yttrium rhodium aluminum germanide (YRhAl4Ge2) [R-3m, rhombohedral], (11-20) slab, 10.2 Å thick; HSE06; work function: 4.13 eV
lanthanum nitride (LaN2) [C2/c, monoclinic], (010) slab, 6.1 Å thick; PBEsol; work function: 2.30 eV
La2NTe(100) surface [P4/nmm, tetragonal], 9.4 Å thick; WC; work function: 1.79 eV
Ir-Zn-Ga compound Ir2ZnGa [P4/mmm, tetragonal], (110) slab, 8.5 Å thick; r2SCAN+SOC; work function: 5.00 eV